When an As–Zn defect pair (As(Si)–Zn(Si)) in diamond cubic silicon (charge +1, spin 1, about C3v symmetry, nucleus: Si with 4 Si at 2.36 to 2.37 Å, 5.94 Å from the atom with the most spin, mean of 6 alike) is calculated with PBEsol on HSE06 geometries (remark: the ground state is unsure; probably depends on the cell's size; the isotropic part lacks core polarization), the Si-29 contact hyperfine constant is -3.40 MHz and the anisotropic HF interaction constant b for ²⁹Si (defined by A∥ = a + 2b) is -1.74 MHz.
When a carbon divacancy (Vac(C)–Vac(C)) in 4H-silicon carbide (P63mc) (4H polytype, charge +1, spin 1/2, on the hexagonal site of C and the quasi-cubic site of C, about Cs symmetry, nucleus: Si with 3 C at 1.87 to 1.91 Å and 1 Si at 2.62 Å, with the most spin, mean of 2 alike) is calculated with DD-PBE0 on HSE06 geometries (remark: the isotropic part lacks core polarization), the Si-29 contact hyperfine constant is -213 MHz and the anisotropic HF interaction constant b for ²⁹Si (defined by A∥ = a + 2b) is -29.5 MHz.
We ran PBEsol on HSE06 geometries on a substitutional Hf impurity at the Si site (Hf(Si)) in beta-silicon nitride (P63/m) (charge -1, spin 1/2, about Cs symmetry, nucleus: Si with 4 N at 1.72 to 1.74 Å, 4.6 Å from the atom with the most spin) (remark: the isotropic part lacks core polarization) and found that its Si-29 contact hyperfine constant is -73.8 MHz and its anisotropic HF interaction constant b for ²⁹Si (defined by A∥ = a + 2b) is -3.66 MHz.
We ran DFT-HSE06 on B on Si's site in alpha-quartz SiO2 (P3221) (charge 0, spin 1/2, about C1 symmetry, nucleus: Si with 4 O at 1.60 to 1.66 Å, 1.66 Å from the atom with the most spin) (remark: the isotropic part lacks core polarization) and found that its Si-29 contact hyperfine constant is 39.6 MHz and its anisotropic HF interaction constant b for ²⁹Si (defined by A∥ = a + 2b) is -0.91 MHz.
When a substitutional Fe impurity at the Si site (Fe(Si)) in orthorhombic disilicon dinitride oxide (Cmc21) (charge -2, spin 2, about C1 symmetry, nucleus: Si with 1 O at 1.64 Å and 3 N at 1.64 to 1.75 Å, 3.04 Å from the atom with the most spin) is calculated with DD-PBE0 on HSE06 geometries (remark: the isotropic part lacks core polarization), the Si-29 contact hyperfine constant is 1.94 MHz and the anisotropic HF interaction constant b for ²⁹Si (defined by A∥ = a + 2b) is -0.48 MHz.
We ran PBEsol on HSE06 geometries on a C–vacancy defect pair (C(Si)–Vac(Si)) in zinc blende Si0.5Ge0.5 (an ordered alloy, charge -1, spin 1/2, about Cs symmetry, nucleus: Si with 4 Ge at 2.39 to 2.45 Å, 2.42 Å from the atom with the most spin, mean of 2 alike) (remark: the ground state is unsure; may be spin-contaminated; the isotropic part lacks core polarization) and found that its Si-29 contact hyperfine constant is -6.56 MHz and its anisotropic HF interaction constant b for ²⁹Si (defined by A∥ = a + 2b) is -1.58 MHz.